Computed values

[a mean-field microkinetic model on optB88-vdW//rev-vdW-DF2 (worse than guessing on published processes)] thermal ALD of CuAl2 on Al-terminated θ-CuAl2(001) from Cu(hfac)(vtms), then AlH(CH3)2, doses: 10 Pa for 2 s then 100 Pa for 10 s, with 5 s purges, hfac: hexafluoroacetylacetonate, vtms: vinyltrimethylsilane, SiC5H12 (remark: this model missed its lab check; the model has no sink for the precursor's carbon, so any that stays limits growth; saturation is unsure, as dense layers rebuild the surface; the cycles deposit an excess of the co-reactant's metal, with solid Al2O3 favoured; the co-reactant alone keeps depositing its own metal): net growth per cycle of aluminum at a deposition temperature of 200 °C = 100 atoms/nm²